According to rev-vdW-DF2, the reaction Ir(cyclo[C(CH2)CHCHCHCH])* → Ir* + cyclo[C(CH2)CHCHCHCH]* on Ir(211) has a dTS(Ir-C), breaking bond of 2.22 angstrom, a rigid-slab imaginary frequency at the first-order saddle point, given as a positive number of 25 cm-1, a net adsorbate charge at the transition state from Bader analysis of -0.18 e and a ΔE_ZPE‡ for the forward reaction of -0.08 eV.